{"formula": "diffusion of the pair of substitutional Sb and a vacancy on Si sites along the (101) twin boundary in MnP-type NiSi", "xc": "DFT (PBEsol)", "remark": "not checked against measurements", "segregation energy relative to the same defect in bulk NiSi (negative = favourable) [eV]": -0.33}